Calculated properties

A Ga atom (bonded to 5 O; 2.68 Å from the defect) at an O vacancy (charge +2; the missing O was bonded to 2 Ga and 1 Zn; nearest metals Zn at 2.3 Å, Ga at 2.5 Å, Ga at 2.7 Å, In at 3.3 Å and Ga at 3.8 Å) in InGaZnO<sub>4</sub> in a low-density amorphous state at 5.24 g/cm³ was studied in LAK on r²SCAN geometries (remark: such values missed their lab check; a learned potential made the glass; includes a lasting rearrangement of the glass), where its NQCC C_Q for Ga-71 equals 25.0 MHz.